DFT results

GaCo2La [R-3m] | r²SCAN | density 6.947 g/cm³ | mean distance to the nearest neighbour 2.506 Å | lattice constant a 4.193 Å | lattice constant c 15.38 Å | mean distance from the Co site to its 10 nearest neighbours 2.756 Å
Zr2NbC [Cmcm], ε_biax = +1% in the (010) plane | r²SCAN | density of states within about 0.2 eV of the Fermi level 0.830 states/eV per atom | energy relative to the unstrained cell 2.963 meV/atom | mean in-plane stress, positive in tension 2.767 GPa
Ge3S4Se2 [P3m1] | HSE06+D3(BJ) | lowest optical phonon at the zone centre (negative if imaginary) 27.24 cm⁻¹
CdHfO3 (cadmium hafnate) [Cmcm] | PBEsol | volume 12 Å³ per atom
Ag2AuZr [Pmm2] | WC | density of states within about 0.2 eV of the Fermi level 0.622 states/eV per atom | mean Fermi velocity 4.501 10⁵ m/s
rocksalt tantalum monoxide | HSE06 | density of states within about 0.4 eV of the Fermi level 0.501 states/eV per atom
Sr3Ba3As2PBr3 [Cm], ε_biax = +2.4% in the (010) plane | r²SCAN (remark: without LO-TO splitting) | top optical phonon 215 cm⁻¹
2H-niobium disulphide [P63/mmc], ε_biax = +2.4% in the (0001) plane | LDA | calculated band gap 0.0 eV [experimental value: unstrained NbS2 (2H, P63/mmc): band gap = 0 eV (a metal, no gap)]